Simulation summary

When the abstraction Hf(CH3O)4(g) + O(g) → Hf(CH3O)3(HCHO)(g) + OH(g) is calculated with ωB97X-D3(BJ), the C-H distance (reacting bond in the first reactant) is 1.10 Å, the C-H Mayer bond order (reacting bond in the first reactant) is 0.98, the Hirshfeld charge on the Hf in the first reactant is 0.88 e and the Hirshfeld charge on the C at the reaction site in the first reactant is -0.03 e.
When the gas-phase abstraction Si(OCH3)4 + O → Si(OCH2)(OCH3)3 + OH is calculated with ωB97X-D3(BJ), the C-H distance (reacting bond in the first reactant) is 1.10 Å, the C-H Mayer bond order (reacting bond in the first reactant) is 0.97 and the Hirshfeld charge on the C at the reaction site in the first reactant is -0.02 e.